## Hg₂PuCl₈ (mercury plutonium chloride) (P1̄)
r2SCAN+rVV10 shifted to the HSE06 gap results
refractive index at long wavelengths: 1.98
electronic permittivity: 3.91
refractive index at 589 nm: 2.08
birefringence at long wavelengths: 0.172
birefringence at 589 nm: 0.210
onset of direct absorption at 1 per μm: 2.26 eV

## Sr₂PuBr₆ (strontium plutonium bromide) (C2/m)
r2SCAN+rVV10 shifted to the HSE06 gap results
refractive index at long wavelengths: 1.95
electronic permittivity: 3.81
refractive index at 589 nm: 1.77
birefringence at long wavelengths: 0.391
birefringence at 589 nm: 0.180
onset of direct absorption at 1 per μm: 1.46 eV

## RbSb(AsO₄)₂ (R3̄)
r2SCAN shifted to the HSE06 gap results
refractive index at long wavelengths: 1.69
electronic permittivity: 2.86
refractive index at 589 nm: 1.71
birefringence at long wavelengths: 0.048
birefringence at 589 nm: 0.053
Abbe number: 41

## RbHg₅Br₁₁ (rubidium mercury bromide) (C2/m)
r2SCAN+rVV10 shifted to the HSE06 gap results
refractive index at long wavelengths: 2.04
electronic permittivity: 4.17
refractive index at 589 nm: 2.12
birefringence at long wavelengths: 0.337
birefringence at 589 nm: 0.378
Abbe number: 18